r2SCAN on HSE06 geometries run on 4H-SiC, pair made of a Si monovacancy and a S atom occupying a C lattice site, 4H polytype, charge +1, spin 3/2, on the hexagonal site of Si and the quasi-cubic site of C, about Cs symmetry, nucleus: Si with 4 C at 1.84 to 1.89 Å, 1.84 Å from the atom with the most spin, mean of 4 alike (remark: a state with opposed spins is lower; the ground state is unsure) finished: local spin population from Voronoi analysis = 0.006 electrons